ordered Ta0.75Nb0.25S2 in R-3m, #166; rVV10; DOS near E_F (about ±0.4 eV): 0.507 states/eV per atom; isotropic shear modulus μ (Hill approximation): 22.00 GPa; Young's modulus (Voigt–Reuss–Hill average): 57.16 GPa; C11: 149.7 GPa; C12: 35.74 GPa; C13: 14.15 GPa